Simulation summary

V3WMn4 (Pmmm), Ni substituting for Mn (next to 6 Mn, 6 V and 2 W), 1 in 16 by r2SCAN meta-GGA -> lattice constant a 2.888 Å, lattice constant b 4.096 Å, lattice constant c 8.172 Å, mean distance from the doped site to its 14 nearest neighbours 2.682 Å, change in volume per atom 0.136 %
CoPdAu2In (P3m1), Mg substituting for In, 1 in 6 by HSEsol -> density of states within about 0.4 eV of the Fermi level 0.360 states/eV per atom, net spin moment of the cell 0.011 μB, largest spin moment on one atom 2.171 μB
LaYAgCu, (110)-cut slab, ≈8 Å thick, Ag → Au substitution at the outermost Ag sites by r2SCAN meta-GGA -> theoretical band gap 0.00 eV
monoclinic Al6P2As3Sb (Pm), P-site S (SP) (site 2 of 2), 1 out of 8 by r2SCAN meta-GGA -> lattice constant a 5.644 Å, lattice constant b 4.035 Å, lattice constant c 12.10 Å, mean distance from the doped site to its 4 nearest neighbours 2.467 Å, change in volume per atom -0.305 %
rhombohedral ordered ZnS0.125Te0.875 (R3m) by r2SCAN meta-GGA -> lattice constant a 4.268 Å, lattice constant c 83.42 Å
monoclinic CoPt3Ni2Al6 (C2/m), Al-site Ga (GaAl) (next to 2 Co, 2 Ni and 4 Pt), 1 out of 12 by PBEsol+DMFT (remark: not the ground state) -> largest lasting moment of a d shell in the paramagnet 0.702 μB, largest instantaneous moment of a d shell 1.459 μB
cubic TiAl3, Ti-site Hf (HfTi), 1 out of 8 by GGA-PBEsol -> density of states within about 0.4 eV of the Fermi level 0.542 states/eV per atom
Co2Pt2NiAl, (010)-cut slab, slab thickness of about 7 Å, indexed in the ordered cell, Al atoms nearest the surface replaced with Ru by HISS -> theoretical band gap 0.00 eV